Q: What does r2SCAN give for SrAl$_{3}$ (space group #59)?
A: The electrons per atom (filled shells, Al 3p) is 2.3 and the band centre from the Fermi level (filled shells, Al 3p) is -3.02 eV.